Sn7Si9 (space group Cm), neutral Sn vacancy (site 5 of 7), 48-atom cell, Si-rich by r2SCAN+rVV10 (remark: doubtful: it includes the strain energy of another functional's geometry) -> formation enthalpy 1.08 eV
Hf5Ga2N3 (space group R-3m), neutral Hf vacancy (site 1 of 3), 40-atom cell, from the pure elements by r²SCAN -> formation enthalpy 2.58 eV
ordered Hf₀.₂Zr₀.₈C (space group C2/m), neutral Oᵢ, 30-atom simulation cell, with respect to the elemental phases by r²SCAN -> formation enthalpy 0.48 eV
ordered ZnSe₀.₂₅Te₀.₇₅ (space group Pmm2), neutral V_{Te} (site 2 of 2), 32-atom simulation cell, with respect to the elemental phases by PET-OMat-S (machine-learned potential) -> formation enthalpy 2.82 eV
Cd₇ZnS₆Se₂ (space group P3m1), neutral V_{Se} (next to 4 Cd), 48-atom simulation cell, with respect to the elemental phases by GGA-PBEsol -> formation enthalpy 2.34 eV
Fe₅GaGe₂ (space group I4/mmm), neutral Ge_{Ga}, 32-atom simulation cell, with respect to the elemental phases by GAM (remark: doubtful: it includes the strain energy of another functional's geometry) -> formation enthalpy 0.14 eV
Ga7P2As4Sb (space group Cm), neutral P-on-Ga antisite (site 7 of 7), 42-atom cell, from the pure elements by GGA-PBEsol -> formation enthalpy 2.32 eV
CoS₂O₆F₂ (space group P3̄), neutral Sᵢ, 33-atom simulation cell, with respect to the elemental phases by rMS-RPBEl (remark: doubtful: it includes the strain energy of another functional's geometry) -> formation enthalpy 2.77 eV
NiAg₂CuO₄ (space group P2/m), neutral V_{Ni}, 32-atom simulation cell, with respect to the elemental phases by WC (remark: doubtful: it includes the strain energy of another functional's geometry) -> formation enthalpy 4.00 eV
Y₃In₃TiS₈ (space group R3̄m), neutral Ti_{In}, 30-atom simulation cell, with respect to the elemental phases by MACE-MPA-0 (machine-learned potential) -> formation enthalpy 0.84 eV
Ta3MoAs4P4 (space group Cm), neutral Ta vacancy (next to 5 As, 3 P and 3 Ta), 36-atom cell, from the pure elements by PET-OMAD-S (machine-learned potential) -> formation enthalpy 4.22 eV
SnSi₂Ge₃ (space group P6₃mc), neutral V_{Si} (site 2 of 2), 36-atom simulation cell, with respect to the elemental phases by r²SCAN -> formation enthalpy 0.86 eV
AuAg₁₂Sn₃ (space group Amm2), neutral V_{Ag} (site 6 of 7), 32-atom simulation cell, with respect to the elemental phases by r²SCAN -> formation enthalpy 0.64 eV
Ti₄WIn₃ (space group P4/mmm), neutral In_{W}, 32-atom simulation cell, with respect to the elemental phases by r2SCAN+SOC -> formation enthalpy 0.17 eV
Ce2Fe12Co5 (space group R-3m), neutral antisite Ce on the Co sublattice (10-fold site), 38-atom cell, from the pure elements by r²SCAN (remark: doubtful) -> formation enthalpy 2.38 eV
Nb3Ni (space group Pm-3n), neutral Nb vacancy, 32-atom cell, Ni-rich by HSE (remark: doubtful: it includes the strain energy of another functional's geometry) -> formation enthalpy 2.51 eV
Sr₂Ni₄SnSb₃ (space group P4̄m2), neutral Ni_{Sb} (4-fold site), 30-atom simulation cell, with respect to the elemental phases by PET-OMat-S (machine-learned potential) -> formation enthalpy 1.34 eV
Ti₂Ir₆B (space group Fm3̄m), neutral V_{Ir}, 36-atom simulation cell, with respect to the elemental phases by r²SCAN (remark: doubtful) -> formation enthalpy 2.07 eV
GdAuCu₄ (space group F4̄3m), neutral V_{Au}, 24-atom simulation cell, with respect to the elemental phases by PET-OMat-S (machine-learned potential) -> formation enthalpy 1.98 eV
Y3Rh2AgIn3 (space group P31m), neutral Y-on-Rh antisite, 27-atom cell, from the pure elements by GGA-PBEsol -> formation enthalpy 2.32 eV
Sr₄GeSeI₂ (space group P2/m), neutral V_{Ge}, 32-atom simulation cell, with respect to the elemental phases by r2SCAN+D3(BJ)-ATM -> formation enthalpy 3.01 eV
CdS (space group R3m), neutral Hᵢ, 24-atom supercell, S-rich conditions by r2SCAN+D3(BJ) -> formation enthalpy 2.15 eV
HfTi4C5 (space group R-3m), neutral Ti vacancy (site 2 of 2), 40-atom cell, from the pure elements by r2SCAN+SOC (remark: doubtful: it includes the strain energy of another functional's geometry) -> formation enthalpy 9.67 eV
ordered CsCl₀.₇₅Br₀.₂₅ (space group Pm3̄m), neutral Br_{Cl}, 32-atom simulation cell, with respect to the elemental phases by GGA-PBEsol -> formation enthalpy 0.24 eV
Ca₃MgIn₁₂ (space group P4/mmm), neutral V_{In} (site 5 of 5), 32-atom simulation cell, with respect to the elemental phases by PET-MAD-S 1.6 (machine-learned potential) -> formation enthalpy 0.56 eV
ordered Ba₀.₅Sr₀.₂₅Ca₀.₂₅ (space group F4̄3m), neutral Ba_{Sr}, 32-atom simulation cell, with respect to the elemental phases by r²SCAN -> formation enthalpy 0.10 eV
TiFeSi (space group P6̄2m), neutral V_{Fe}, 27-atom simulation cell, with respect to the elemental phases by PET-OMat-S (machine-learned potential) -> formation enthalpy 1.99 eV
Pd₅Sn (space group Cmmm), neutral V_{Pd} (site 3 of 3), 36-atom supercell, Pd-rich conditions by rev-vdW-DF2 (remark: doubtful: it includes the strain energy of another functional's geometry) -> formation enthalpy 1.08 eV
ordered Cd₀.₂Zn₀.₈Te (space group I4̄), neutral Teᵢ, 30-atom simulation cell, with respect to the elemental phases by GGA-PBEsol -> formation enthalpy 2.24 eV
ordered Sn₀.₁₂₅Ge₀.₇₅Si₀.₁₂₅ (space group Cm), neutral V_{Sn} (next to 2 Ge and 2 Si), 32-atom simulation cell, with respect to the elemental phases by r²SCAN -> formation enthalpy 2.96 eV
BaInP (space group P4/nmm), neutral In vacancy, 24-atom cell, from the pure elements by GGA-PBEsol -> formation enthalpy 1.59 eV
Dion–Jacobson layered perovskite CsBiNb₂O₇, neutral V_{Cs}, 44-atom simulation cell, with respect to the elemental phases by r²SCAN -> formation enthalpy 5.36 eV